Simulation summary

With DD-r2SCAN, we obtain for an Ag substitutional on Al (Ag_Al) in alpha-Al2O3 (μ_tot(q = 0) = 2 μB, μ_tot(q = -1) = 1 μB) (remark: such barriers missed their lab check, and real ones can be far lower) a height of the crossing point above the initial-state minimum in the configuration coordinate diagram, hole capture at q = -1 of 1.70 eV and a Marcus barrier for hole capture in charge state -1 of 1.23 eV.

With DD-r2SCAN, we obtain for a P substitutional on Si neighboring a Si monovacancy (P_Si–V_Si) in 4H-SiC (space group P63mc, #186) (h and k Si sites, moment 2 μB for q = +1 and 3 μB for q = 0, metastable structure for q = +1) (remark: the same atoms are lower as another defect; may be a broken-symmetry spin state; the spin is unsure; such barriers missed their lab check, and real ones can be far lower) a height of the crossing point above the initial-state minimum in the configuration coordinate diagram, hole capture at q = 0 of 0.33 eV and a Marcus barrier for hole capture in charge state 0 of 0.38 eV.

Calculations on a Ca substitutional on Al neighboring a N monovacancy (Ca_Al–V_N) in AlN (μ_tot(q = 0) = 0 μB, μ_tot(q = -1) = 1 μB) with HISS (remark: from an extrapolated curve; such barriers missed their lab check, and real ones can be far lower) yield an E_b,n (classical, CC diagram, q = 0 before capture) of 0.10 eV.

Calculations on Pd on Ti's site in rutile TiO2 (space group P42/mnm) (net spin 0 μB at charge 0 and 1 μB at charge -1) with DD-r2SCAN (remark: depends on the cell's size; the host also self-traps holes; such barriers missed their lab check, and real ones can be far lower) yield a height of the crossing point above the initial-state minimum in the configuration coordinate diagram, hole capture at q = -1 of 0.23 eV and a Marcus barrier for hole capture in charge state -1 of 0.24 eV.

With HSE, we obtain for a F substitutional on O neighboring a Zn monovacancy (F_O–V_Zn) in ZnO (μ_tot(q = 0) = 1 μB, μ_tot(q = -1) = 0 μB) (remark: from an extrapolated curve; such barriers missed their lab check, and real ones can be far lower) a height of the crossing point above the initial-state minimum in the configuration coordinate diagram, hole capture at q = -1 of 0.04 eV.

Calculations on a Re substitutional on In (Re_In) in c-In2O3 (6-fold O-coordinated In site, mean distance 2.18 Å, total magnetic moment 2 μB for q = +2 and 3 μB for q = +1, metastable configuration for q = +2) with HISS (remark: such barriers missed their lab check, and real ones can be far lower) yield an E_b,n (classical, CC diagram, q = +2 before capture) of 0.03 eV and an electron capture barrier from Marcus theory (initial charge state +2) of 0.04 eV.

With DD-r2SCAN, we obtain for a Cr substitutional on La (Cr_La) in hexagonal La2O3 (M_tot = 4 μ_B at q = -1, M_tot = 5 μ_B at q = -2, metastable state at q = -1) (remark: one charge is never the lowest (negative U); the spin is unsure; from an extrapolated curve; such barriers missed their lab check, and real ones can be far lower) an E_b,n (classical, CC diagram, q = -1 before capture) of 0.00 eV.

Calculations on a N substitutional on O neighboring interstitial H (N_O–H_i) in β-Ga2O3 (3-fold Ga-coordinated O site, mean distance 1.87 Å, total magnetic moment 1 μB for q = +1 and 0 μB for q = 0, metastable configuration for q = +1) with DD-r2SCAN (remark: one charge is never the lowest (negative U); the host also self-traps holes; from an extrapolated curve; such barriers missed their lab check, and real ones can be far lower) yield a height of the crossing point above the initial-state minimum in the configuration coordinate diagram, hole capture at q = 0 of 0.01 eV and a Marcus barrier for hole capture in charge state 0 of 0.04 eV.

With r²SCAN, we obtain for Fe on Y's site in cubic Y2O3 (space group Ia-3) (on the Y site with 6 O neighbours at a mean 2.28 Å, net spin 3 μB at charge +2 and 4 μB at charge +1) (remark: a lower electronic state was found; the carrier changes its orbital on the way; the host also self-traps holes; such barriers missed their lab check, and real ones can be far lower) a height of the crossing point above the initial-state minimum in the configuration coordinate diagram, hole capture at q = +1 of 0.08 eV.

Calculations on a C substitutional on Si neighboring a Ge substitutional on Si (C_Si–Ge_Si) in low quartz (SiO2) (μ_tot(q = 0) = 0 μB, μ_tot(q = -1) = 1 μB) with r²SCAN (remark: one charge is never the lowest (negative U); one vibration describes it poorly; from an extrapolated curve; such barriers missed their lab check, and real ones can be far lower) yield an E_b,n (classical, CC diagram, q = 0 before capture) of 0.31 eV, an electron capture barrier from Marcus theory (initial charge state 0) of 0.26 eV and a Marcus barrier for hole capture in charge state -1 of 0.93 eV.

Calculations on O on F's site in CaF2 (space group Fm-3m) (net spin 1 μB at charge 0 and 0 μB at charge -1) with HSE (remark: such barriers missed their lab check, and real ones can be far lower) yield an E_b,n (classical, CC diagram, q = 0 before capture) of 1.26 eV.

Calculations on a Sr substitutional on Hf neighboring an O monovacancy (Sr_Hf–V_O) in baddeleyite-type HfO2 (3-fold Hf-coordinated O site, mean distance 2.08 Å, total magnetic moment 0 μB for q = +2 and 1 μB for q = +1, metastable configuration for q = +1) with HISS (remark: one charge is never the lowest (negative U); the host also self-traps holes; such barriers missed their lab check, and real ones can be far lower) yield a height of the crossing point above the initial-state minimum in the configuration coordinate diagram, hole capture at q = +1 of 2.25 eV and a Marcus barrier for hole capture in charge state +1 of 1.66 eV.

Calculations on a Cu substitutional on Ga (Cu_Ga) in CuAu-I ordered InGaAs2 (space group P-4m2, #115) (μ_tot(q = -1) = 1 μB, μ_tot(q = -2) = 0 μB) with DD-r2SCAN (remark: from an extrapolated curve; such barriers missed their lab check, and real ones can be far lower) yield a height of the crossing point above the initial-state minimum in the configuration coordinate diagram, hole capture at q = -2 of 0.63 eV.

Calculations on a substitutional Ga impurity neighboring a substitutional Zn impurity (Ga_Si–Zn_Si) in Si (μ_tot(q = 0) = 1 μB, μ_tot(q = -1) = 0 μB) with HISS (remark: the carrier changes its orbital on the way; such barriers missed their lab check, and real ones can be far lower) yield an E_b,n (classical, CC diagram, q = 0 before capture) of 1.17 eV, an electron capture barrier from Marcus theory (initial charge state 0) of 1.64 eV and a Marcus barrier for hole capture in charge state -1 of 0.06 eV.

Calculations on a vacancy of O next to a vacancy of Zr in HfZrO4 (space group Pc) (on the O site with 1 Hf + 2 Zr neighbours at a mean 2.11 Å, net spin 1 μB at charge -1 and 0 μB at charge -2) with r²SCAN (remark: one charge is never the lowest (negative U); the carrier changes its orbital on the way; the host also self-traps holes; from an extrapolated curve; such barriers missed their lab check, and real ones can be far lower) yield a height of the crossing point above the initial-state minimum in the configuration coordinate diagram, hole capture at q = -2 of 0.01 eV.

Calculations on a Se monovacancy (V_Se) in ZnSe (μ_tot(q = +1) = 1 μB, μ_tot(q = 0) = 0 μB) with DD-r2SCAN (remark: one charge is never the lowest (negative U); one vibration describes it poorly; such barriers missed their lab check, and real ones can be far lower) yield an E_b,n (classical, CC diagram, q = +1 before capture) of 0.05 eV.

With r²SCAN, we obtain for Ru on Ge's site in rutile GeO2 (space group P42/mnm) (net spin 3 μB at charge +1 and 2 μB at charge 0) (remark: such barriers missed their lab check, and real ones can be far lower) an E_b,n (classical, CC diagram, q = +1 before capture) of 0.87 eV, an electron capture barrier from Marcus theory (initial charge state +1) of 0.91 eV, a height of the crossing point above the initial-state minimum in the configuration coordinate diagram, hole capture at q = 0 of 0.04 eV and a Marcus barrier for hole capture in charge state 0 of 0.04 eV.

With HISS, we obtain for a Zn monovacancy (V_Zn) in InGaZnO4 (space group P2/m, #10) (no cation disorder, net spin moment 0 μB in charge state 0 and 1 μB in charge state -1, charge state 0 being a metastable configuration) (remark: one charge is never the lowest (negative U); may be a broken-symmetry spin state; the carrier's state changes on the way, so the curve is extrapolated; the carrier changes its orbital on the way; from an extrapolated curve; such barriers missed their lab check, and real ones can be far lower) an E_b,n (classical, CC diagram, q = 0 before capture) of 0.38 eV.

Calculations on a vacancy of Sn in rutile SnO2 (space group P42/mnm) (net spin 1 μB at charge -3 and 0 μB at charge -4) with DD-r2SCAN (remark: an unsure charge correction; the carrier changes its orbital on the way; such barriers missed their lab check, and real ones can be far lower) yield an E_b,n (classical, CC diagram, q = -3 before capture) of 0.06 eV, an electron capture barrier from Marcus theory (initial charge state -3) of 0.05 eV and a Marcus barrier for hole capture in charge state -4 of 0.61 eV.

Calculations on a P substitutional on Si neighboring a P substitutional on Si (P_Si–P_Si) in β-Si3N4 (μ_tot(q = 0) = 0 μB, μ_tot(q = -1) = 1 μB) with HSE (remark: it has rearranged away from the named sites; one charge is never the lowest (negative U); from an extrapolated curve; such barriers missed their lab check, and real ones can be far lower) yield an E_b,n (classical, CC diagram, q = 0 before capture) of 0.11 eV, an electron capture barrier from Marcus theory (initial charge state 0) of 0.12 eV and a Marcus barrier for hole capture in charge state -1 of 1.25 eV.

Calculations on a Be substitutional on Ga neighboring a Ga monovacancy (Be_Ga–V_Ga) in GaN (μ_tot(q = +2) = 2 μB, μ_tot(q = +1) = 1 μB) with HSE (remark: the same atoms are lower as another defect; from an extrapolated curve; such barriers missed their lab check, and real ones can be far lower) yield an E_b,n (classical, CC diagram, q = +2 before capture) of 1.77 eV.

With DD-r2SCAN, we obtain for a N substitutional on O (N_O) in m-ZrO2 (4-fold Zr-coordinated O site, mean distance 2.21 Å, total magnetic moment 1 μB for q = 0 and 0 μB for q = -1, metastable configuration for q = 0) (remark: one charge is never the lowest (negative U); the host also self-traps holes; such barriers missed their lab check, and real ones can be far lower) a height of the crossing point above the initial-state minimum in the configuration coordinate diagram, hole capture at q = -1 of 0.17 eV and a Marcus barrier for hole capture in charge state -1 of 0.09 eV.

With r²SCAN, we obtain for a Pt substitutional on Ti (Pt_Ti) in tetragonal SrTiO3 (space group I4/mcm, #140) (μ_tot(q = 0) = 0 μB, μ_tot(q = -1) = 1 μB) (remark: one charge would lose its carrier to a band; depends on the cell's size; may include a distortion of the host itself; such barriers missed their lab check, and real ones can be far lower) a height of the crossing point above the initial-state minimum in the configuration coordinate diagram, hole capture at q = -1 of 0.63 eV.

With r²SCAN, we obtain for an O substitutional on N (O_N) in h-BN (space group P63/mmc, #194) (μ_tot(q = +1) = 0 μB, μ_tot(q = 0) = 1 μB) (remark: from an extrapolated curve; such barriers missed their lab check, and real ones can be far lower) an E_b,n (classical, CC diagram, q = +1 before capture) of 0.04 eV, an electron capture barrier from Marcus theory (initial charge state +1) of 0.08 eV and a Marcus barrier for hole capture in charge state 0 of 1.65 eV.